Relaxed structures from a DFT study of the Ga vacancy at the As core of the Lomer edge dislocation in GaAs (F-43m)

They can include metastable forms and reference structures, such as a clean host or a free molecule. Learned potentials proposed many of the starting structures, and made any amorphous part.

The defect in the dipole's cell (As280Ga279, charge -1), relaxed in r2SCAN:
559
Lattice="19.9079 -20.1493 -2.0116 19.9108 20.1493 1.9971 0 0 16.0337" pbc="T T T"
Ga 19.964 -17.995 -0.012
As 22.058 -16.558 -0.014
As 18.093 -16.491 -0.013
Ga 24.454 -12.277 -0.013
Ga 20.463 -12.242 -0.013
Ga 16.558 -12.145 -0.012
Ga 12.636 -11.986 -0.008
As 26.522 -10.879 -0.009
As 18.543 -10.753 -0.012
As 22.471 -10.806 -0.012
As 10.617 -10.677 -0.005
As 14.644 -10.68 -0.011
Ga 8.622 -6.678 -0.001
Ga 12.603 -6.679 -0.009
Ga 16.513 -6.565 -0.011
Ga 20.392 -6.473 -0.01
Ga 24.426 -6.448 -0.007
Ga 28.592 -6.33 -0.021
Ga 32.464 -6.33 -0.023
As 10.616 -5.37 -0.004
As 6.717 -5.229 -0.001
As 14.512 -5.227 -0.007
As 18.367 -5.036 -0.007
As 22.332 -5.024 -0.005
As 26.39 -4.971 0.013
As 34.664 -4.972 0.01
Ga 9.393 -1.244 -0.003
Ga 11.826 -1.246 -0.004
Ga 5.554 -0.821 -0.004
Ga 15.668 -0.82 -0.005
Ga 1.547 -0.736 -0.004
Ga 19.682 -0.736 -0.006
Ga 23.718 -0.691 -0.001
Ga 37.335 -0.691 -0.011
Ga 27.743 -0.655 0.062
Ga 33.315 -0.651 0.055
As 30.527 -4.783 0.219
As 19.571 -19.392 1.993
Ga 18.31 -15.086 1.993
Ga 22.275 -15.135 1.991
As 20.344 -13.663 1.992
As 24.36 -13.734 1.991
As 16.479 -13.52 1.993
Ga 18.552 -9.36 1.992
Ga 22.486 -9.356 1.992
Ga 26.54 -9.37 1.993
Ga 30.526 -9.371 1.994
Ga 10.615 -9.336 1.999
Ga 14.64 -9.336 1.993
As 8.605 -8.02 2.004
As 12.63 -8.02 1.996
As 16.59 -7.933 1.994
As 20.487 -7.898 1.994
As 24.485 -7.921 1.994
As 28.522 -7.857 1.995
Ga 10.607 -4.039 2
Ga 6.837 -3.867 2.006
Ga 14.383 -3.867 1.995
Ga 18.153 -3.623 1.996
Ga 22.114 -3.587 1.996
Ga 26.223 -3.45 1.995
Ga 34.832 -3.449 1.991
As 8.787 -2.521 1.998
As 12.436 -2.522 2.005
As 5.122 -2.213 2
As 16.103 -2.211 2.001
As 20.028 -2.139 1.999
As 24.014 -2.108 1.997
As 37.037 -2.11 1.988
As 28.191 -2.029 1.996
As 32.863 -2.027 1.988
Ga 8.193 1.912 1.998
Ga 13.029 1.91 2.004
Ga 4.067 2.104 1.999
Ga 17.16 2.101 2.002
Ga 21.177 2.152 2
Ga 25.104 2.217 1.998
Ga 35.952 2.219 1.987
Ga 28.8 2.651 1.993
Ga 32.254 2.652 1.99
As 10.616 3.108 2.002
As 6.252 3.468 1.997
As 14.978 3.462 2.006
As 19.082 3.586 2.005
As 23.05 3.655 2.002
As 26.776 3.922 1.996
As 34.278 3.923 1.989
As 30.526 4.264 1.992
Ga 8.612 7.731 1.999
Ga 12.623 7.731 2.001
Ga 16.687 7.869 2.004
Ga 20.679 7.902 2.003
Ga 24.585 8.003 2
Ga 28.508 8.162 1.995
As 10.618 9.249 2.004
As 14.621 9.268 2.004
As 18.672 9.337 2.003
As 22.6 9.392 2.001
As 26.501 9.468 1.999
Ga 24.627 13.582 1.999
Ga 16.72 13.699 2.003
Ga 20.75 13.674 1.999
As 18.811 15.123 2.001
As 22.774 15.109 1.997
As 30.527 -4.785 3.767
Ga 27.741 -0.653 3.928
Ga 33.313 -0.652 3.922
Ga 19.96 -17.998 3.997
As 22.055 -16.559 3.995
As 18.09 -16.494 4
Ga 24.454 -12.277 3.995
Ga 20.462 -12.243 3.996
Ga 16.557 -12.145 3.997
Ga 12.636 -11.986 4
As 26.521 -10.879 3.994
As 18.542 -10.753 3.997
As 22.47 -10.807 3.996
As 10.617 -10.676 4.004
As 14.643 -10.68 3.998
Ga 8.622 -6.678 4.008
Ga 12.603 -6.679 3.999
Ga 16.513 -6.564 3.998
Ga 20.392 -6.473 3.998
Ga 24.426 -6.448 3.995
Ga 28.592 -6.331 4.013
Ga 32.464 -6.331 4.008
As 10.616 -5.369 4.005
As 6.717 -5.229 4.008
As 14.512 -5.227 4.002
As 18.367 -5.035 4
As 22.332 -5.024 3.996
As 26.39 -4.971 3.976
As 34.662 -4.972 3.972
Ga 9.393 -1.243 4.006
Ga 11.826 -1.245 4.006
Ga 5.554 -0.821 4.006
Ga 15.668 -0.82 4.005
Ga 1.547 -0.736 4.006
Ga 19.682 -0.735 4.003
Ga 23.718 -0.691 3.996
Ga 37.336 -0.69 3.986
As 7.751 0.526 4.001
As 13.476 0.523 4.01
As 3.685 0.7 4.003
As 17.544 0.698 4.008
As 21.57 0.756 4.006
As 25.584 0.854 4.01
As 35.47 0.855 3.998
As 29.275 1.302 3.991
As 31.778 1.302 3.989
Ga 10.617 4.644 4.006
Ga 6.418 4.916 4.003
Ga 14.813 4.912 4.009
Ga 18.864 5.01 4.008
Ga 22.833 5.06 4.007
Ga 26.679 5.292 3.998
Ga 34.376 5.293 3.99
Ga 30.528 5.561 3.993
As 8.588 6.218 4.005
As 12.646 6.217 4.006
As 16.781 6.409 4.009
As 20.798 6.481 4.009
As 24.665 6.628 4.004
As 28.518 6.831 3.999
As 32.537 6.832 3.993
Ga 14.606 10.777 4.005
Ga 18.657 10.789 4.006
Ga 22.59 10.786 4.006
Ga 26.502 10.813 4.003
As 16.659 12.225 4.004
As 20.655 12.247 4.004
As 24.552 12.212 4.004
As 12.623 12.291 4.005
Ga 22.983 16.523 4.001
Ga 19.029 16.561 4.001
As 21.112 18.009 3.998
Ga 30.531 -3.499 5.869
As 19.549 -19.399 6
Ga 18.307 -15.089 6.004
Ga 22.272 -15.138 6
As 20.341 -13.665 6.001
As 24.357 -13.736 5.998
As 16.478 -13.52 6.002
Ga 18.55 -9.36 6.001
Ga 22.482 -9.359 6
Ga 26.523 -9.391 6.004
Ga 30.527 -9.393 6.006
Ga 10.615 -9.335 6.007
Ga 14.639 -9.335 6.001
As 8.605 -8.019 6.012
As 12.63 -8.019 6.005
As 16.589 -7.933 6.003
As 20.485 -7.898 6.002
As 24.481 -7.924 5.997
As 28.512 -7.884 5.993
Ga 10.607 -4.038 6.008
Ga 6.832 -3.866 6.014
Ga 14.388 -3.865 6.004
Ga 18.168 -3.623 6.003
Ga 22.148 -3.591 5.998
Ga 26.252 -3.525 5.975
Ga 34.803 -3.525 5.971
As 8.785 -2.521 6.007
As 12.438 -2.522 6.013
As 5.112 -2.215 6.008
As 16.113 -2.212 6.008
As 20.052 -2.142 6.005
As 24.067 -2.112 5.998
As 36.985 -2.113 5.989
As 28.228 -2.024 5.962
As 32.824 -2.026 5.957
Ga 8.191 1.911 6.007
Ga 13.031 1.91 6.013
Ga 4.064 2.102 6.008
Ga 17.163 2.1 6.012
Ga 21.181 2.149 6.01
Ga 25.108 2.215 6.009
Ga 35.948 2.215 5.996
Ga 28.795 2.657 5.977
Ga 32.258 2.656 5.976
As 10.616 3.107 6.01
As 6.25 3.467 6.005
As 14.98 3.462 6.014
As 19.086 3.585 6.014
As 23.053 3.653 6.015
As 26.773 3.926 6.004
As 34.28 3.925 5.996
As 30.527 4.264 5.997
Ga 8.612 7.731 6.01
Ga 12.623 7.731 6.011
Ga 16.688 7.869 6.012
Ga 20.68 7.902 6.013
Ga 24.586 8.002 6.008
Ga 28.509 8.162 6.003
As 10.618 9.249 6.007
As 14.622 9.268 6.007
As 18.672 9.337 6.011
As 22.601 9.392 6.01
As 26.502 9.468 6.008
Ga 24.626 13.582 6.009
Ga 16.718 13.7 6.004
Ga 20.75 13.674 6.008
As 18.81 15.123 6.002
As 22.774 15.109 6.005
Ga 19.95 -18.003 8.004
As 22.047 -16.563 8.002
As 18.074 -16.507 8.003
Ga 24.448 -12.284 8.005
Ga 20.461 -12.243 8.003
Ga 16.555 -12.145 8.005
Ga 12.635 -11.985 8.009
As 26.517 -10.889 8.006
As 18.541 -10.754 8.005
As 22.469 -10.807 8.003
As 10.617 -10.675 8.012
As 14.642 -10.68 8.006
Ga 8.621 -6.677 8.017
Ga 12.604 -6.678 8.008
Ga 16.515 -6.563 8.006
Ga 20.392 -6.473 8.006
Ga 24.408 -6.465 8.002
Ga 28.49 -6.39 7.997
Ga 32.565 -6.392 7.996
As 10.616 -5.369 8.013
As 6.716 -5.229 8.017
As 14.513 -5.226 8.01
As 18.37 -5.035 8.008
As 22.335 -5.023 8.005
As 26.375 -4.973 7.997
As 34.678 -4.975 7.994
As 30.528 -4.86 7.986
Ga 9.392 -1.243 8.014
Ga 11.827 -1.245 8.013
Ga 5.545 -0.822 8.013
Ga 15.676 -0.821 8.012
Ga 1.531 -0.74 8.012
Ga 19.698 -0.74 8.01
Ga 23.746 -0.703 8.003
Ga 27.84 -0.658 7.977
Ga 33.215 -0.658 7.97
Ga 37.307 -0.702 7.994
As 7.746 0.524 8.009
As 13.481 0.521 8.018
As 3.674 0.697 8.01
As 17.555 0.695 8.015
As 21.591 0.749 8.012
As 25.63 0.824 8.006
As 35.424 0.824 7.993
As 29.28 1.334 7.998
As 31.771 1.332 7.997
Ga 10.617 4.641 8.014
Ga 6.415 4.913 8.011
Ga 14.816 4.91 8.017
Ga 18.868 5.008 8.017
Ga 22.836 5.057 8.019
Ga 26.682 5.294 8.007
Ga 34.373 5.295 7.998
Ga 30.528 5.559 8.001
As 8.587 6.214 8.012
As 12.647 6.213 8.014
As 16.784 6.407 8.016
As 20.801 6.479 8.018
As 24.666 6.627 8.013
As 28.52 6.832 8.008
As 32.535 6.832 8.002
Ga 14.621 10.758 8.016
Ga 18.661 10.787 8.014
Ga 22.592 10.786 8.014
Ga 26.503 10.813 8.012
As 16.662 12.223 8.007
As 20.657 12.246 8.012
As 24.553 12.212 8.012
As 12.632 12.266 8.003
Ga 22.968 16.524 8.008
Ga 18.995 16.557 8.003
As 21.088 18.005 8.005
As 19.549 -19.399 10.01
Ga 18.306 -15.09 10.003
Ga 22.269 -15.14 10.006
As 20.34 -13.666 10.005
As 24.354 -13.741 10.007
As 16.477 -13.52 10.009
Ga 18.55 -9.36 10.009
Ga 22.48 -9.362 10.009
Ga 26.518 -9.395 10.01
Ga 10.615 -9.335 10.016
Ga 14.639 -9.335 10.01
As 8.605 -8.019 10.021
As 12.63 -8.019 10.013
As 16.59 -7.933 10.011
As 20.486 -7.897 10.011
As 24.48 -7.925 10.01
As 28.516 -7.88 10.01
Ga 10.607 -4.038 10.017
Ga 6.831 -3.865 10.022
Ga 14.389 -3.864 10.012
Ga 18.173 -3.623 10.013
Ga 22.154 -3.595 10.013
Ga 26.25 -3.534 10.011
Ga 34.806 -3.535 10.008
Ga 30.531 -3.397 10.006
As 8.784 -2.522 10.015
As 12.438 -2.522 10.021
As 5.109 -2.215 10.017
As 16.116 -2.213 10.017
As 20.059 -2.144 10.016
As 24.075 -2.114 10.014
As 36.976 -2.115 10.005
As 28.236 -2.026 10.011
As 32.82 -2.026 10.006
Ga 8.187 1.908 10.014
Ga 13.034 1.907 10.02
Ga 4.057 2.099 10.015
Ga 17.17 2.097 10.019
Ga 21.19 2.144 10.017
Ga 25.132 2.194 10.016
Ga 35.923 2.196 10.002
Ga 28.794 2.66 10.01
Ga 32.259 2.66 10.008
As 10.616 3.103 10.017
As 6.245 3.464 10.013
As 14.984 3.458 10.021
As 19.094 3.581 10.02
As 23.069 3.64 10.019
As 26.774 3.927 10.013
As 34.279 3.927 10.005
As 30.526 4.265 10.009
Ga 8.609 7.721 10.018
Ga 12.627 7.72 10.02
Ga 16.693 7.862 10.022
Ga 20.681 7.902 10.02
Ga 24.588 8.002 10.017
Ga 28.51 8.163 10.012
As 10.618 9.237 10.017
As 14.625 9.258 10.018
As 18.673 9.336 10.018
As 22.602 9.391 10.018
As 26.503 9.468 10.016
Ga 24.625 13.583 10.017
Ga 16.738 13.682 10.012
Ga 20.75 13.673 10.015
As 18.807 15.124 10.011
As 22.771 15.11 10.013
Ga 19.959 -17.999 12.013
As 22.053 -16.561 12.01
As 18.09 -16.494 12.007
Ga 24.449 -12.283 12.01
Ga 20.46 -12.244 12.01
Ga 16.557 -12.146 12.013
Ga 12.636 -11.986 12.018
As 26.518 -10.888 12.013
As 18.541 -10.754 12.013
As 22.469 -10.808 12.012
As 10.617 -10.676 12.02
As 14.643 -10.68 12.014
Ga 8.621 -6.677 12.025
Ga 12.604 -6.678 12.016
Ga 16.515 -6.564 12.014
Ga 20.393 -6.474 12.016
Ga 24.408 -6.465 12.019
Ga 28.491 -6.391 12.024
Ga 32.565 -6.391 12.023
As 10.616 -5.369 12.022
As 6.716 -5.229 12.025
As 14.513 -5.227 12.018
As 18.37 -5.035 12.018
As 22.335 -5.023 12.019
As 26.375 -4.973 12.025
As 34.678 -4.975 12.022
As 30.527 -4.86 12.028
Ga 9.392 -1.243 12.022
Ga 11.827 -1.245 12.022
Ga 5.545 -0.823 12.022
Ga 15.676 -0.821 12.021
Ga 1.531 -0.741 12.023
Ga 19.698 -0.74 12.02
Ga 23.746 -0.703 12.025
Ga 27.84 -0.659 12.047
Ga 33.217 -0.657 12.041
Ga 37.308 -0.703 12.015
As 7.745 0.523 12.018
As 13.481 0.521 12.027
As 3.674 0.697 12.02
As 17.555 0.694 12.024
As 21.591 0.749 12.022
As 25.63 0.823 12.025
As 35.424 0.825 12.012
As 29.281 1.333 12.021
As 31.771 1.333 12.019
Ga 10.617 4.636 12.021
Ga 6.413 4.91 12.018
Ga 14.817 4.906 12.024
Ga 18.87 5.005 12.023
Ga 22.836 5.057 12.019
Ga 26.682 5.293 12.02
Ga 34.373 5.295 12.012
Ga 30.528 5.559 12.017
As 8.586 6.209 12.02
As 12.648 6.208 12.022
As 16.787 6.403 12.024
As 20.801 6.478 12.022
As 24.667 6.627 12.02
As 28.52 6.831 12.016
As 32.535 6.832 12.01
Ga 10.619 10.745 12.021
Ga 14.627 10.753 12.022
Ga 18.663 10.783 12.023
Ga 22.592 10.786 12.022
Ga 26.502 10.813 12.02
As 16.664 12.221 12.021
As 20.656 12.247 12.02
As 24.552 12.213 12.02
As 12.628 12.268 12.021
Ga 22.964 16.523 12.018
Ga 18.99 16.553 12.018
As 21.081 18.004 12.015
As 19.57 -19.392 14.017
Ga 18.31 -15.086 14.015
Ga 22.274 -15.136 14.015
As 20.344 -13.663 14.015
As 24.359 -13.735 14.016
As 16.479 -13.52 14.018
Ga 18.55 -9.36 14.017
Ga 22.482 -9.36 14.018
Ga 26.525 -9.389 14.016
Ga 30.526 -9.393 14.014
Ga 10.615 -9.336 14.024
Ga 14.639 -9.336 14.018
As 8.605 -8.02 14.028
As 12.63 -8.02 14.021
As 16.59 -7.934 14.019
As 20.486 -7.899 14.019
As 24.482 -7.924 14.024
As 28.514 -7.882 14.029
Ga 10.607 -4.038 14.025
Ga 6.832 -3.866 14.031
Ga 14.388 -3.865 14.02
Ga 18.168 -3.623 14.022
Ga 22.147 -3.591 14.027
Ga 26.252 -3.525 14.048
Ga 34.805 -3.525 14.044
As 8.785 -2.522 14.023
As 12.438 -2.522 14.029
As 5.112 -2.215 14.026
As 16.113 -2.212 14.026
As 20.052 -2.142 14.026
As 24.066 -2.113 14.03
As 36.985 -2.113 14.021
Ga 8.19 1.909 14.022
Ga 13.032 1.908 14.029
Ga 4.063 2.101 14.023
Ga 17.164 2.099 14.026
Ga 21.181 2.148 14.025
Ga 25.108 2.213 14.022
Ga 35.948 2.216 14.009
Ga 28.795 2.656 14.043
Ga 32.258 2.656 14.04
As 10.616 3.104 14.026
As 6.249 3.465 14.022
As 14.981 3.459 14.031
As 19.087 3.583 14.029
As 23.053 3.652 14.022
As 26.773 3.925 14.022
As 34.28 3.926 14.014
As 30.526 4.264 14.021
Ga 8.608 7.721 14.023
Ga 12.627 7.72 14.025
Ga 16.693 7.862 14.026
Ga 20.681 7.901 14.027
Ga 24.586 8.002 14.025
Ga 28.509 8.162 14.021
As 10.618 9.238 14.026
As 14.625 9.259 14.026
As 18.673 9.335 14.027
As 22.601 9.391 14.026
As 26.502 9.468 14.023
Ga 24.625 13.583 14.025
Ga 16.737 13.682 14.028
Ga 20.75 13.673 14.025
As 18.807 15.124 14.025
As 22.771 15.11 14.022
Ga 30.531 -3.504 14.145
As 28.23 -2.027 14.06
As 32.827 -2.025 14.055
As 7.75 0.526 16.026
As 13.476 0.523 16.036
As 3.685 0.7 16.028
As 17.544 0.697 16.032
As 21.57 0.756 16.03
As 25.585 0.853 16.021
As 35.47 0.856 16.008
As 29.275 1.301 16.029
As 31.778 1.302 16.026
Ga 10.617 4.641 16.029
Ga 6.416 4.914 16.027
Ga 14.815 4.91 16.033
Ga 18.865 5.008 16.032
Ga 22.833 5.06 16.029
Ga 26.679 5.292 16.028
Ga 34.376 5.293 16.02
Ga 30.528 5.561 16.024
As 8.587 6.215 16.03
As 12.646 6.213 16.032
As 16.782 6.408 16.034
As 20.798 6.48 16.032
As 24.665 6.627 16.029
As 28.518 6.831 16.024
As 32.537 6.832 16.019
Ga 14.621 10.758 16.028
Ga 18.661 10.786 16.032
Ga 22.592 10.785 16.03
Ga 26.502 10.812 16.028
As 16.663 12.222 16.034
As 20.656 12.246 16.029
As 24.553 12.212 16.028
As 12.631 12.266 16.04
Ga 22.968 16.523 16.028
Ga 18.996 16.557 16.032
As 21.088 18.005 16.025
